First-principles data

Compound; Space group; Case; Functional; Remark; ΔE_sub [eV]
α-quartz SiO2; P3121; gallium at the silicon position (Ga_Si), 1/9 substitution; GGA-PBE; -; 5.61
Cd3 Mg2 Te5; Cm; mercury at the cadmium position (Hg_Cd) (site 2 of 3), 1/9 substitution; GGA-PBEsol; -; 0.51
C1 Hf1; I4/mmm; sulfur at the carbon position (S_C), +0.5% (001) epitaxial strain, dopant fraction 1/16; SevenNet-0 (machine-learned potential); -; -1.01
Bi2 Lu1 Pt2 Sc1; R3m; silver at the platinum position (Ag_Pt) (next to 4 Bi, 3 Lu and 1 Sc), 1/8 substitution; GGA-PBE; -; 2.19
Hf3Rh3Si2Ge; P3; As substituting for Si (next to 3 Hf and 6 Rh), 1 in 6; GGA-PBEsol; -; 0.58
cubic Laves phase Au2Pb; -; bismuth at the lead position (Bi_Pb), 1/8 substitution; PET-MAD-S 1.6 (machine-learned potential); -; 0.14
Nb1 P4 Ta1; Cm; tin at the niobium position (Sn_Nb), 1/6 substitution; r²SCAN; -; 4.64
Al3 N1 P2; C222; silicon at the nitrogen position (Si_N), 1/4 substitution; r²SCAN; doubtful: it includes the strain energy of another functional's geometry; 3.50
alpha-GeTe; -; antimony at the germanium position (Sb_Ge), 1/16 substitution; vdW-DF-cx; doubtful; 0.57
Au1 Pd1; R-3m; cadmium at the gold position (Cd_Au), +0.8% (0001) biaxial strain ({111} of the parent cubic lattice), 1 out of 16 replaced; GGA-PBEsol; doubtful; -0.92
PtMoSe3Te; P3m1; As substituting for Te, 1 in 4; rev-vdW-DF2; -; 0.34
Ba2NbTiO6; P4/mmm; Y substituting for Ba, 1 in 6; GGA-PBE; doubtful; 0.28
Cl1 I1 O1; R-3; fluorine at the oxygen position (F_O), 1/12 substitution; LAK; doubtful: it includes the strain energy of another functional's geometry; -0.92
Ba3 P4; Cc; yttrium at the barium position (Y_Ba) (site 2 of 2), 1/12 substitution; r²SCAN; -; 0.62
C1 S1 Ti1 W1; P-6m2; tantalum at the tungsten position (Ta_W), 1/8 substitution; PET-OMAD-S (machine-learned potential); -; -1.54
Mg1 S1 Se1 Zn1; Pmm2; iodine at the selenium position (I_Se), 1/8 substitution; GGA-PBE; -; 1.86